According to ωB97X-D3(BJ), the gas-phase oxidative-addition pathway from Ir(CH2CHCH2)(CO)2 + CH3OH to IrH(CH2CHCH2)(CH3O)(CO)2 has a q_Hirshfeld(Ir) in the product of 0.20 e.